Calculated properties

Task: estimate the BLYP result for indium substituting for niobium in monoclinic NbTe4 (niobium tetratelluride) [C2/c] (1 in 6) (remark: doubtful: it includes the strain energy of another functional's geometry).
Answer: substitution energy 1.86 eV

Q: What does HSE06 hybrid DFT give for the (10-11) surface of hexagonal TiAg2 [P6/mmm] (4.5 Å film)?
A: The calculated energy band gap is 0.00 eV.

Task: estimate the DFT (PBEsol) result for gallium substituting for indium (site 2 of 2) in rhombohedral InBP2 [R3m] (1 in 8).
Answer: density of states N(E) averaged over approximately E_F ± 0.4 eV 0.124 states/eV per atom

Q: What does MACE-MPA-0 (machine-learned potential) give for monoclinic Cu5AgO2 [Cm]?
A: The mean atomic volume is 12.4 Å³/atom.